First-principles data

Q: What does HSE06 give for Ta on C's site in 4H-SiC (P63mc) (4H polytype, quasi-cubic (k) C site, charge +2, 1 unpaired electron, Ta relaxed off the site) (remark: from a small supercell, whose images affect the defect strongly)?
A: The Ta–Si distance (4th nearest Si among the neighbors of Ta and of its original site) is 2.64 Å and the radial force constant for the 4th shortest Ta–Si contact (counting Si atoms neighbouring Ta or its unrelaxed site) is 5.9 eV/Å².